{"formula": "ordered WReS₃.₅Te₀.₅", "sg": "Pm", "xc": "rVV10", "enthalpy of formation [eV atom⁻¹]": -0.52}
{"formula": "ScCu4P2", "sg": "P42/mnm", "xc": "r2SCAN meta-GGA", "volume [Å^3/atom]": 13.3}
{"formula": "ordered In₀.₈₇₅Al₀.₁₂₅Sb", "sg": "Pmm2", "case": "-4.5% [001] uniaxial strain, lateral dimensions fixed", "xc": "DFT (PBEsol)", "remark": "doubtful: a control may not isolate what it is meant to, or may not be quite as described", "density of states N(E) averaged over approximately EF ± 0.4 eV [states/eV per atom]": 0.417, "strain energy Es [meV atom⁻¹]": 15.50, "uniaxial stress σ (positive in tension) [GPa]": -6.401}
{"formula": "TiMn₂Ga", "sg": "Fm3̄m", "case": "keeping the TiRu₂Ga lattice", "xc": "r2SCAN meta-GGA", "remark": "doubtful", "nearest-neighbor distance averaged over all atoms [Å]": 2.627, "mean Mn-site bond distance (CN = 8) [Å]": 2.627}